Simulation summary

With harmonic transition-state theory on r2SCAN+rVV10//rev-vdW-DF2, we obtain for the reaction NH* → H* + N* on Al/Co-terminated CoAl(110) precovered with 14.3 Al per nm² (0.91 nm² cell) (remark: the same calculation in rev-vdW-DF2 missed its lab check on clean surfaces' barriers; the surface itself rearranges; the slab's lower magnetic state isn't used) a log10 of the reverse rate coefficient in s⁻¹ per surface site at 300 °C, for unit coverages of the reacting species of -2.3.